diaspore (HAlO2), (010) surface plane, 7.1 Å thick film
functional: PBEsol
electron affinity: 2.62 eV

GaAl5Te3Se3, nanosheet
functional: revPBE
remark: doubtful
electron affinity: 3.10 eV

kawazulite (Bi2Te2Se), nanosheet, N = 3 layers
functional: r2SCAN+D3(BJ)
electron affinity: 4.57 eV

hexagonal diamond (carbon), (10-11) surface plane, d_slab = 4.8 Å, hydrogen termination
functional: HSE06@PBE
electron affinity: 0.67 eV

ScAlP2 (P3m1), (11-20) surface, 8.0 Å film
functional: PBEsol
electron affinity: 3.71 eV

germanium selenide, nanosheet
functional: PBEsol
electron affinity: 3.42 eV

magnesium silicon nitride(11-20) surface (P3m1), 9.3 Å thick film
functional: PBEsol
electron affinity: 2.97 eV

K6Cl5Br(110) surface (P2/m), 7.9 Å thick film
functional: HSE06
electron affinity: 1.74 eV

wolframite indium tantalate(001) surface, 5.2 Å thick film
functional: PBE
electron affinity: 4.28 eV

cubic BAs (F-43m), (110) surface, 15.3 Å film
functional: LDA
electron affinity: 4.94 eV

Al2InAs3(11-20) surface (P3m1), 6.2 Å thick film
functional: HSE06@PBE
electron affinity: 4.65 eV

rock-salt lead sulfide(001) surface, 5.9 Å thick film
functional: LDA
electron affinity: 3.10 eV
measured: PbS (Fm-3m): electron affinity = 4.6 eV (300 K)

SnS2 (I-42d), (110) surface, 11.7 Å film
functional: HSE06@PBE
electron affinity: 4.63 eV
measured: SnS2 (P-3m1): electron affinity = 4.16 eV (single crystal, 300 K, slight surface contamination, possible band bending, XPS and IPES)

GeSi2N4(010) surface (P21/m), 5.9 Å thick film
functional: HSE06@PBE
electron affinity: 4.10 eV

AlGaNP(11-20) surface (P3m1), 7.0 Å thick film
functional: HSEsol
electron affinity: 3.60 eV

Al2SeS (P63mc), sheet, 3 layers
functional: r2SCAN+rVV10
remark: doubtful
electron affinity: 4.12 eV

ordered Ta0.5Nb0.5As0.5P0.5(010) surface (Imm2), 3.4 Å thick film
functional: r2SCAN
electron affinity: 4.93 eV

zinc-blende GaN (F-43m), (110) surface, 8.0 Å film
functional: PBE
electron affinity: 4.31 eV
measured: GaN (P63mc): electron affinity = 4.11 eV (n-type)

Ni3Y2LuSb3(11-20) surface (P3m1), 9.0 Å thick film
functional: HSE06
electron affinity: 3.22 eV

Ta2O5 (Cmmm), (010) surface, 6.6 Å film
functional: r2SCAN
electron affinity: 3.59 eV
measured: Ta2O5 (phase not stated): electron affinity = 3.3 eV

PbSbAsO6(11-20) surface (P312), 5.2 Å thick film
functional: HSE06@PBE
electron affinity: 3.63 eV

copper(I) chloride, slab model of the (110) surface, t ≈ 9 Å, outermost Cl atoms replaced with I
functional: WC
electron affinity: 3.64 eV

Na4SnS4 (P-421c), (001) surface, 13.9 Å film
functional: r2SCAN
electron affinity: 3.59 eV

ordered Hf0.5Ti0.5SSe (Pm), nanosheet, N = 2 layers
functional: r2SCAN+rVV10
electron affinity: 5.56 eV